crystal; space group; case; theory; remark; E_form [eV]
Al2CuNiIr2Zr2; No. 115; Ir_Al^0 defect, 32-atom cell, μi = μi(pure element); HSE06; doubtful: it includes the strain energy of another functional's geometry; 1.47